DFT results

Crystal	Symmetry	Method	Remark	Result
ordered W0.75Mo0.25	P2/m, monoclinic	r²SCAN	-	E_f 0.00 eV atom⁻¹
Sr4GeP	P4/mmm, tetragonal	r²SCAN	-	net magnetization 0.048 T; P(E_F) 6 %
Cu4PtNb	F-43m, cubic	r²SCAN	-	mean atoms-in-molecules (AIM) basin volume for Nb 13.4 Å³; mean atoms-in-molecules (AIM) basin volume for Pt 19.4 Å³; mean atoms-in-molecules (AIM) basin volume for Cu 11.1 Å³
Ta7Ir6B8	P6/m	r²SCAN	-	E_f -0.71 eV atom⁻¹
Ti7In3	C2/m	r²SCAN	-	avg. Bader charge (Ti) 0.57 e; avg. Bader charge (In) -1.33 e
Ba3Ti3O12B2	P-62m, hexagonal	r²SCAN	-	ρ 4.99 g/cm³
La4SbAs2Se	P2/m	r²SCAN+rVV10	-	avg. Bader charge (La) 1.63 e; avg. Bader charge (Sb) -1.61 e; avg. Bader charge (As) -1.75 e; avg. Bader charge (Se) -1.41 e
HgAc2IO8	C2/m, monoclinic	r²SCAN	-	total spin magnetization with SOC 0.98 μB per formula unit
Y6SbSe5	C2/m, monoclinic	r²SCAN+rVV10	-	stiffness coefficient c46 32.6 GPa
C28H28N2O4	P-1	r²SCAN with spin–orbit coupling	-	spin splitting ΔE_VB 0.00 meV; valence-band spin-splitting coefficient α 0.00 eV Å; energy separation of the spin-split conduction bands 0.00 meV; coefficient α of the linear-in-k spin splitting in the conduction band 0.00 eV Å
V2NdK3O8	P2_1/m, monoclinic	r²SCAN	elastically unstable	stiffness coefficient c44 -2.6 GPa; stiffness coefficient c55 22.5 GPa; stiffness coefficient c66 17.9 GPa; stiffness coefficient c15 2.5 GPa; stiffness coefficient c25 1.0 GPa; stiffness coefficient c35 -1.9 GPa
Pd2AuSn4	R-3m	r²SCAN	-	electronic density of states N(E_F) with SO coupling 0.34 per eV per atom